{"formula": "In-Ga-Zn oxide (amorphous, 3:1:1 metal atomic ratio)", "case": "O atom (bonded to 2 In, 1 Ga and 1 Zn; 2.62 Å from the defect) at an O vacancy (charge +2; the missing O was bonded to 2 In and 2 Zn; nearest metals Zn at 2.2 Å, In at 2.5 Å, Zn at 2.6 Å, In at 2.7 Å and Zn at 3.6 Å)", "xc": "r²SCAN", "remark": "such values missed their lab check; a learned potential made the glass", "electric quadrupole coupling constant C_Q of the O-17 nucleus [MHz]": 3.96, "electric-field-gradient (EFG) asymmetry η": 0.53}